{"formula": "Ti(CH3)2Cl2 + Al(CH3)3 → Ti(CH3)3Cl + Al(CH3)2Cl TS (ligand exchange, gas phase)", "case": "step 1 of 2 along the singlet reaction coordinate", "xc": "ωB97X-D3(BJ)", "Ti-Cl distance (bond that the reaction breaks) [Å]": 2.26, "Ti-Cl Mayer bond order (bond that the reaction breaks)": 0.85, "Al-C distance (bond that the reaction breaks) [Å]": 1.98, "Al-C Mayer bond order (bond that the reaction breaks)": 0.98, "Ti-C distance (bond that the reaction forms) [Å]": 3.38, "Ti-C Mayer bond order (bond that the reaction forms)": 0.05}